α-Li2O, at 5 GPa by PBE0@PBE → theoretical direct band gap 8.232 eV
NaZnGe (space group P4/nmm, #129) by DFT (r2SCAN) → mean atomic volume 20 Å^3/atom